According to HSE06, a W_Hf center in HZO (Pc) (polar orthorhombic phase, Hf and Zr in alternate (001) planes, charge -2, spin 1, about C1 symmetry, nucleus: O with 1 Hf at 2.10 Å, 1 W at 2.10 Å and 2 Zr at 2.14 to 2.20 Å, 2.1 Å from the atom with the most spin) (remark: this charge is never the stable one) has a principal ¹⁷O hyperfine value (smallest in size) of -0.70 MHz, a principal ¹⁷O hyperfine value (middle in size) of -1.68 MHz, a principal ¹⁷O hyperfine value (largest in size) of 5.94 MHz and a core-polarization part of the isotropic ¹⁷O hyperfine coupling of 0.81 MHz.

At the transition-state theory on RPBE with PBEsol's prefactor level, a single Ni adatom on Rh(111) under 3% of biaxial compression (remark: not checked against measurements; functionals disagree on its spin) shows a rate per path of hopping in the easiest direction (25 °C) of 9.7e+09 s⁻¹, a rate per path of hopping in the easiest direction (100 °C) of 3e+10 s⁻¹ and a rate per path of hopping in the easiest direction (250 °C) of 1e+11 s⁻¹.

At the r²SCAN+rVV10 level, the etch step (*O)3SiF + CF2(g) → (*O)2SiF-CF2-*O (CF2 inserting into the Si-O back bond) on SiO2 (amorphous, OH surface density 4.1/nm²) (at a site with one Si that starts bonded to F at 1.58, O at 1.60, O at 1.61 and O at 1.63 Å, whose 1.60 Å bond breaks, 1.45 nm² cell) (remark: one patch of a glass that a learned potential made; one site of one small amorphous model; the reference surface relaxed to a lower form; the surface is metastable, as it has a lower form) shows a change in the cell's outward dipole (with the products adsorbed, from the surface before the step) of 0.17 e Å.

At the optB88-vdW//rev-vdW-DF2 level, the dissociation of adsorbed PtF6 into adsorbed PtF5 and adsorbed F on the Si-terminated (011) surface of PtSi (b < a < c setting) precovered with 5.7 Cl per nm² (1.58 nm² cell) (remark: the same calculation in rev-vdW-DF2 missed its lab check on clean surfaces' barriers; the surface itself rearranges; the layer rearranges into a higher form than its reference, and a lower one may exist; an adsorbed state may be short-lived; no saddle, as the path falls straight to the products; further bonds break past the saddle) shows an energy of the proposed path's top above the adsorbed reactant of 0.00 eV.

According to rev-vdW-DF2, solid Os2(C5H4Me)2(CO)4 (molecular crystal, space group P21/c, 2 formula units per primitive cell, hypothetical packing copied from the Ru analogue) has a mean Os-C bond length of 2.185 Å, a mean bridged Os-Os distance of 2.764 Å, a shortest intermolecular C-H contact of 2.57 Å, a shortest intermolecular O-H contact of 2.31 Å and a shortest intermolecular C-C contact of 3.47 Å.

According to HSE06, Zn_Ga–V_O in β-gallium(III) oxide (in its lowest form at each charge) (remark: not checked against measurements) has a lowest principal value of the elastic dipole (positive if it expands the crystal) (charge +1, Fermi level at the valence band top) of 1.8 eV, a middle principal value of the elastic dipole (positive if it expands the crystal) (charge +1, Fermi level at the valence band top) of 6.7 eV and a highest principal value of the elastic dipole (positive if it expands the crystal) (charge +1, Fermi level at the valence band top) of 8.0 eV.

According to DD-r²SCAN, As_Ga–Cu_Ga in cubic gallium arsenide (in its lowest form at each charge) has a relaxation volume (charge 0) of -1.7 Å³, a slope of the formation energy with tensile biaxial strain in the (001) plane (charge 0) of 9 meV/%, a slope of the formation energy with tensile strain under uniaxial stress along [110] (charge 0, minimum over orientations) of 4 meV/% and a slope of the formation energy with tensile strain under uniaxial stress along [110] (charge 0, maximum over orientations) of 4 meV/%.

According to r²SCAN on HSE06 geometries, a Ta_i center in sapphire (aluminum oxide) (charge -1, spin 1, about C1 symmetry, nucleus: Ta with 5 O at 2.14 to 2.23 Å and 2 Al at 2.34 Å, part of the defect and with the most spin) (remark: transition-metal guests' couplings missed their lab check; this charge is never the stable one; the ground state is unsure; the orbital term is left out, and may be large; the isotropic part lacks core polarization; in a test radical the isotropic part was over 25% off the all-electron value) has an axial ¹⁸¹Ta hyperfine coupling b (A∥ = a + 2b) of -6.71 MHz.

According to LAK on r²SCAN geometries, an O atom (bonded to 3 Ga; 2.91 Å from the defect) at an O vacancy (charge 0; the missing O was bonded to 3 Ga; nearest metals Ga at 1.5 Å, Ga at 1.6 Å, Ga at 2.8 Å, Ga at 3.1 Å and Ga at 3.7 Å) in amorphous Ga-Zn-O with Ga:Zn = 5:1 (remark: such values missed their lab check; a learned potential made the glass) has a quadrupole coupling C_Q of ¹⁷O of 5.86 MHz.

According to HSE06, a substitutional vanadium impurity at the gallium site in cubic AlGa3P4 (P-43m) (an ordered alloy) (remark: this method missed its lab check on levels) has a zero phonon line (hole capture at charge -1) of 1.68 eV, a relaxation energy (hole capture at charge -1) of 0.19 eV, a mean phonon energy (hole capture at charge -1) of 34 meV, a lower bound on the Huang Rhys factor (hole capture at charge -1) of 5.5, a classical barrier to nonradiative capture (hole capture at charge -1) of 2.97 eV and an emission peak if radiative (hole capture at charge -1) of 1.50 eV.

According to r²SCAN+rVV10, a 4-atom Zn cluster on monolayer WS2 (lowest flat-lying form) has a shortest Zn-Zn distance within the cluster of 2.61 Å, a shortest distance to a surface S atom of 2.99 Å, a net Bader charge on the cluster of 0.37 e, a net Hirshfeld spin moment on the cluster of 0.0 μB and an adhesion energy against the free cluster frozen in this shape (positive if bound) of 1.10 eV.

According to r2SCAN, Mg on Al's site next to N on O's site in rhombohedral LaAlO3 (R-3c) (in its lowest form at each charge) (remark: rough, as the host's stress is far from linear; not checked against measurements) has a relaxation volume (charge +3, Fermi level at the valence band top) of 18.2 Å³ and a relaxation volume (charge +3, Fermi level at the conduction band bottom) of 15.4 Å³.